Computed values

Ca3In2As4 [Pnnm, No. 58], (100)-oriented surface by r2SCAN+rVV10 -> E_surf 0.71 J/m²
Li4Ni3Mn(PO4)4 [Pm, No. 6] by r2SCAN+U, with HSE06's ε∞ -> static dielectric constant κ 7.7
Na6TeO6 [R-3, No. 148] by r2SCAN -> V/N 12.9 Å³ per atom
BiGaO3 [Pcca, No. 54] by strained cells' levels (r2SCAN, without spin-orbit coupling) -> DP constant for holes 1.5 eV
MoPt4 [Immm] by r2SCAN -> magnetic moment per atom 0.00 μB/atom
monoclinic InTaO4, (010)-oriented surface by r2SCAN+rVV10 -> E_surf 1.18 J/m²
ZnAl4As4Se [R3m, No. 160], wavelength: 589 by HSE06 -> refractive index n at 589 nm from the HSE06 band structure 2.93, HSE06 birefringence at 589 nm 0.020
YMgCo2Ni2 [Imm2, No. 44] by r2SCAN, at 300 K with vibrations -> mean atomic volume at room temperature (r²SCAN, lattice vibrations included) 14.49 Å³ per atom
TaSbO5 [C2/c, No. 15] by r2SCAN+rVV10 -> magnetic moment per atom 0.00 μB/atom
MgHgSe2 [Pmn21, No. 31] by HSEsol -> calculated smallest direct band-gap energy E_g,dir 1.29 eV, calculated band gap with SOC 1.23 eV, crystallographic density D_x 5.87 g/cm^3, E_compound − E_competing phases 22 meV atom⁻¹
CoRuS4 [P21/c, No. 14] by time-dependent r2SCAN -> position of the main maximum of −Im(1/ε) in TD-DFT 24.6 eV
BaNi2Si2 [Cmcm, No. 63] by r2SCAN -> intermediate principal plasma energy normalized to the largest 0.99, integrated solar absorptance A_sol of an optically flat surface 51 %, daylight transmittance at a film thickness of 10 nm 36 %, LSPR quality factor −ε′/ε″ (λ = 633 nm) 0.12, reflectivity R(λ = 633 nm) 49 %, reflectivity difference ΔR between polarisations at λ = 633 nm 26 points
Rb2HgSnTe4 [I-42m] by HSE06 -> calculated smallest direct band-gap energy E_g,dir 1.68 eV
CaAgBi [P63mc, No. 186] by r2SCAN+rVV10 -> shear modulus 28 GPa, modulus of elasticity in tension 72 GPa
Ca3In2O6 [Pbam, No. 55] by r2SCAN -> bulk modulus B 117 GPa
Zr5Zn4 [P63/mcm, No. 193] by r2SCAN, from the optical spectrum -> intraband plasma frequency 2.18 eV